First-principles data

| crystal | symmetry | theory | polycrystalline shear wave velocity [km/s] | elastic Debye temperature θD [K] |
|---|---|---|---|---|
| Pd11PtAl4 | Amm2 | PET-OMat-S (machine-learned potential) | 2.351 | 319.4 |
| Nb2ZrVB3 | Cm | PET-OMAD-S (machine-learned potential) | 4.072 | 566.2 |
| LuSc3Ge4 | Cm | PET-OMat-S (machine-learned potential) | 3.033 | 369.0 |
| Co2PdNi2 | R-3m | DFT (PBEsol) | 3.187 | 471.2 |
| Cs4PbGe3Sb4 | Cm | PET-MAD-S 1.6+D3(BJ) (machine-learned potential) | 1.640 | 161.8 |
| Co8In | I4/mmm | DFT (PBEsol) | 3.067 | 454.2 |
| BaCaGa6SiGe | Amm2 | PET-OMat-S (machine-learned potential) | 1.744 | 208.4 |
| La4AsPTe2 | Pmm2 | DFT (r2SCAN) | 2.433 | 255.0 |
| ZrTi2Pt9 | P-3m1 | MACE-MPA-0 (machine-learned potential) | 2.468 | 327.9 |
| Cs3H2F | Immm | DFT (PBEsol) | 1.459 | 157.1 |
| Zr4Ir4Si3Ge | Pm | DFT (r2SCAN) | 3.216 | 420.9 |
| Y3Rh2ZnAu2 | Ama2 | PET-OMAD-S (machine-learned potential) | 1.928 | 237.8 |